Crystal & Space group & Case & Functional & Remark & Result \\
\hline
WMoGeSi3 & Amm2 & - & LDA & - & DOS within ~0.2 eV of E_F 0.103 states/eV per atom \\
Sn2PbSi & P-6m2 & -3% uniaxial strain along [0001] & PBEsol & doubtful & DOS within ~0.2 eV of E_F 0.207 states/eV per atom \\
CaAgZnSi₂ & I4̄m2 & - & OFR2 & - & DOS within ~0.2 eV of E_F 0.196 states/eV per atom \\
YNi₃ZnAl & P2/m & using the CaNi₃ZnAl cell parameters & PBEsol & - & DOS within ~0.2 eV of E_F 0.698 states/eV per atom; direction-averaged Drude plasma frequency 4.798 eV; bulk resistivity × MFP, directional mean 10.54 10⁻¹⁶ Ω m² \\
MgPtCuPb & F4̄3m & - & HSE06 & - & DOS within ~0.2 eV of E_F 0.224 states/eV per atom; mean Fermi velocity ⟨v_F⟩ 11.30 10⁵ m/s; shear modulus (VRH average) 13.50 GPa; Young's modulus E in the Hill approximation 38.62 GPa; single-crystal elastic constant C11 94.82 GPa; single-crystal elastic constant C12 91.75 GPa \\
Cd₃SeTe₂ & Immm & - & PBEsol & - & DOS within ~0.2 eV of E_F 0.348 states/eV per atom \\
Ti₂VPt & P4/mmm & - & r²SCAN & - & DOS within ~0.2 eV of E_F 0.864 states/eV per atom; mean Fermi velocity ⟨v_F⟩ 3.663 10⁵ m/s; direction-averaged Drude plasma frequency 5.206 eV; intraband plasma energy for polarisation parallel to the basal plane 5.737 eV; intraband plasma energy for polarisation parallel to the c axis 3.937 eV; bulk resistivity × MFP, directional mean 8.376 10⁻¹⁶ Ω m² \\
VPd3 & Pm-3m & +2.25% uniaxial strain along [111] & HISS & not the ground state & DOS within ~0.2 eV of E_F 0.553 states/eV per atom; spin polarization around the Fermi energy 21.59 %; maximum spin magnetic moment on a single atom 2.608 μ_B \\
In₂S & Cmcm & -4.5% biaxial strain parallel to (001) & HSE06 & - & DOS within ~0.2 eV of E_F 0.170 states/eV per atom; energy relative to the unstrained structure 46.52 meV per atom; average of the two in-plane principal stresses (tension taken as positive) -7.547 GPa \\
inverse perovskite Sc₃InN & - & - & r²SCAN & - & DOS within ~0.2 eV of E_F 0.475 states/eV per atom; direction-averaged Drude plasma frequency 2.967 eV; bulk resistivity × MFP, directional mean 19.89 10⁻¹⁶ Ω m² \\
Zr₅AlC₂ & P6̄m2 & - & WC & - & DOS within ~0.2 eV of E_F 0.445 states/eV per atom \\
rock-salt TiC & Fm3̄m & ε_[111] = +2%, uniaxial & TM & - & DOS within ~0.2 eV of E_F 0.148 states/eV per atom; energy relative to the unstrained structure 4.847 meV per atom; applied uniaxial stress (σ > 0 for tension) 8.414 GPa \\